[DFT (LDA)] ScPt3Ga3 (R-3), (10-11) surface, 11.0 Å film: WF = 4.56 eV
[SCAN+rVV10] (100)-oriented LaRu2Si2N surface (I4/mmm, No. 139), film thickness 6.1 Å: WF = 4.34 eV
[DFT (LDA)] scandium indium nitride (ScIn2N3) (P-3m1, No. 164), (10-10) face, film thickness 5.6 Å: WF = 5.42 eV
[DFT-r2SCAN] WRh5 intermetallic (Amm2, No. 38), (010) face, film thickness 4.1 Å: WF = 4.38 eV